Compound	Case	Theory	Energy of substitution [eV]
β1-Cu3Al	Hf(Al) center, 1 of 8 replaced	PET-OMat-S (machine-learned potential)	0.93